Computed values

[HSE06 hybrid DFT] La3RhSe2 (I4/mmm), (100) surface, 8.5 Å film: work function = 2.75 eV
[DFT (PBEsol)] RuZn4 (I4/m), (110) surface, 4.4 Å film: work function = 3.52 eV
[HSE06 hybrid DFT] ZrNiAl-type LaPdSn, (10-10) facet, 6.6 Å slab: work function = 2.71 eV
[DFT (PBEsol)] W2Al (No. 164), (11-20) facet, 11.1 Å slab: work function = 4.91 eV